Calculated properties

- Zn₂InAsN₄ (I4̄2m, tetragonal): r2SCAN bulk modulus 165 GPa
- TaF (P4₂/m, tetragonal): r2SCAN ΔE_f -1.8 eV/atom
- MnFeF₅ (C2/c, monoclinic): LDA+U spin-spiral wave vector magnitude q from the generalized Bloch theorem 297 ° per nm
- Ca₂MnRuO₆(001) (P2₁/c, monoclinic): r2SCAN surface formation energy 1.3 J m⁻²
- MgNi₃Pd₄ (P4/mmm, tetragonal): PBEsol shear modulus 56 GPa, E-modulus 152 GPa
- HfFe₇Co₈ (Pm3̄m, cubic): r2SCAN magnetic moment 2.2 Bohr magnetons per atom
- Tb₂MgS₄ (Pca2₁, orthorhombic): TASK (remark: 4f levels left out) calculated energy band gap 2.5 eV
- MgInSiN3 (C2221): r2SCAN signed distance to the hull of all other phases (positive above) 77 meV/atom, cohesive energy of the solid 4.73 eV/atom